Simulation summary

With r2SCAN+rVV10, we obtain for szomolnokite (FeSO<sub>4</sub>·H<sub>2</sub>O) in C2/c a spin moment at the Fe site of 3.41 μ_B.